Simulation summary

| Crystal | Space group | Functional | DOS within ~0.2 eV of EF [states/eV per atom] |
|---|---|---|---|
| PdReS4 | P2/m | r2SCAN+rVV10 | 0.559 |